Simulation summary

IrSi (space group Pnma), MnP-type structure, axes b < a < c, in tension along [010], other stresses relaxed; r2SCAN (remark: past the first instability in r2SCAN); volume strain εV in tension at ε = 30% 4.0 %
cubic Al3Sc intermetallic (space group #221), L12 phase, under P = 4 GPa, tensile loading along [111], remaining stress components relaxed, stress and strain referred to the hydrostatically compressed state; r2SCAN; volume strain εV in tension at ε = 1% 0.7 %; volume strain εV in tension at ε = 2.5% 1.7 %; volume strain εV in tension at ε = 5% 3.5 %; volume strain εV in tension at ε = 7.5% 5.4 %; volume strain εV in tension at ε = 10% 7.4 %; volume strain εV in tension at ε = 12.5% 9.6 %
cubic CoAl intermetallic (space group #221), under uniaxial compression along [100], all other stress components relaxed; r2SCAN (remark: run without spin, though a magnetic state lies lower at the highest stress; past the first instability in r2SCAN); relative volume change at 20% compressive strain -8.2 %; relative volume change at 22% compressive strain -6.9 %; relative volume change at 24% compressive strain -6.4 %; relative volume change at 26% compressive strain -6.2 %; relative volume change at 28% compressive strain -5.2 %; relative volume change at 30% compressive strain -5.4 %
indium phosphide (InP) (space group #216), ordered alloy formed by replacing 1 out of every 8 P atoms with As, F-43m In8P7As cell, zero net charge, (111)[11-2] shear deformation with all other strains free to relax; r2SCAN; shear-induced dilatation at 1.4% shear strain 0.0 %; shear-induced dilatation at 3.5% shear strain 0.0 %; shear-induced dilatation at 7% shear strain -0.1 %; shear-induced dilatation at 10.5% shear strain -0.3 %; shear-induced dilatation at 14% shear strain -0.6 %; shear-induced dilatation at 17.5% shear strain -1.0 %
rhombohedral gallium oxide (Ga2O3) (space group #167), corundum lattice, stretched along [2-1-10] with full lateral and shear relaxation; r2SCAN; volume strain εV in tension at ε = 1% 0.4 %; volume strain εV in tension at ε = 2.5% 1.0 %; volume strain εV in tension at ε = 5% 2.2 %; volume strain εV in tension at ε = 7.5% 3.5 %; volume strain εV in tension at ε = 10% 4.9 %
cubic aluminum arsenide (AlAs) (space group #216), constant hydrostatic P = 8 GPa, tension ∥ [100], other σij relaxed, σ and ε referenced to the state under P alone; r2SCAN; volume strain εV in tension at ε = 1% 0.2 %; volume strain εV in tension at ε = 2.5% 0.6 %; volume strain εV in tension at ε = 5% 1.3 %; volume strain εV in tension at ε = 7.5% 2.0 %; volume strain εV in tension at ε = 10% 2.9 %; volume strain εV in tension at ε = 12.5% 3.7 %
cubic nickel silicide (Ni3Si) (space group #221), L12, pulled along [111], free to relax laterally and in shear; r2SCAN; volume strain εV in tension at ε = 1% 0.5 %; volume strain εV in tension at ε = 2.5% 1.3 %; volume strain εV in tension at ε = 5% 2.9 %; volume strain εV in tension at ε = 7.5% 4.4 %
hexagonal AuSn intermetallic (space group #194), structure type NiAs, shear plane (10-10), shear direction [-12-10], other σij = 0; r2SCAN (remark: past the first instability in r2SCAN); shear-induced dilatation at 31.5% shear strain -0.4 %; shear-induced dilatation at 33.2% shear strain -0.2 %; shear-induced dilatation at 35% shear strain 0.1 %
tetragonal niobium phosphide (NbP) (space group #109), structure type NbAs, shear plane (001), shear direction [110], other σij = 0; r2SCAN; shear-induced dilatation at 1.4% shear strain 0.0 %; shear-induced dilatation at 3.5% shear strain 0.0 %; shear-induced dilatation at 7% shear strain 0.2 %; shear-induced dilatation at 10.5% shear strain 0.4 %; shear-induced dilatation at 14% shear strain 0.7 %; shear-induced dilatation at 17.5% shear strain 1.0 %
cubic zinc telluride (ZnTe) (space group #216), pure shear stress on the (111) plane in the [1-10] direction; r2SCAN; shear-induced dilatation at 1.4% shear strain 0.0 %; shear-induced dilatation at 3.5% shear strain 0.0 %; shear-induced dilatation at 7% shear strain -0.1 %; shear-induced dilatation at 10.5% shear strain -0.2 %; shear-induced dilatation at 14% shear strain -0.4 %; shear-induced dilatation at 17.5% shear strain -0.7 %
cubic molybdenum silicide (Mo3Si) (space group #223), Cr3Si-type, uniaxial tension along [100], other stress components relaxed; r2SCAN (remark: past the first instability in r2SCAN); volume strain εV in tension at ε = 35% 20.7 %; volume strain εV in tension at ε = 37.5% 22.3 %
CoSi2 (space group Fm-3m), fluorite-type structure, in shear on (111) along [1-10], other stresses relaxed; r2SCAN (remark: past the first instability in r2SCAN); shear-induced dilatation at 35% shear strain -0.2 %; shear-induced dilatation at 36.8% shear strain -0.3 %; shear-induced dilatation at 38.5% shear strain -0.4 %; shear-induced dilatation at 42% shear strain -4.8 %